Computed values

quartz (silicon dioxide) in P3$_2$21, trigonal, C-for-O substitution next to a N-for-O substitution, charge 0, spin 1/2, about C1 symmetry, nucleus: C with 1 N at 1.45 Å and 2 Si at 1.86 to 1.87 Å, part of the defect and with the most spin; DD-PBE0 on HSE06 geometries; isotropic ¹³C hyperfine coupling a 84.0 MHz; axial ¹³C hyperfine coupling b (A∥ = a + 2b) 63.6 MHz; net spin on the atom (in its Voronoi cell) 0.695 electrons
amorphous TiO$_2$ with 4.1 OH per 100 Å² of surface, MoO2Cl2 adsorbed on a full inhibitor layer of bis(dimethylamino)dimethylsilane (bound by SiMe2(NMe2)2 + H* → SiC4H12N* + C2H7N; 2.0 per nm²), slab cell with a surface area of 1.46 nm²; optB88-vdW//r2SCAN+rVV10 (remark: not checked against measurements; one patch of a glass that a learned potential made); molecular adsorption energy (negative if bound) -1.18 eV
Si$_{0.5}$Ge$_{0.5}$(100) surface with OH bound to the Si atom and H to the Ge atom of each dimer, on alternating sides of the row, C atom (in C5H8O2; bonded to H and 2 C) of reacted acetylacetone (enol) (inserted into a surface Ge-Si bond), coverage 0.82 × 10¹⁴ cm⁻²; PBEsol ΔSCF on r2SCAN+rVV10 geometries (remark: one random arrangement of the alloy; other products may be lower); core-level C 1s binding energy (from the vacuum level of the adsorbate-free surface, calibrated to one measured line) 288.62 eV
(001) facet of SnF$_4$, reaction Sn* + F* + H2(g) → SnH* + HF(g) at a top Sn atom (originally bonded to 6 F), A = 1.65 nm² per surface cell; r2SCAN+rVV10 (remark: not checked against measurements; a state may be metastable); reaction energy of the ligand's uptake 0.20 eV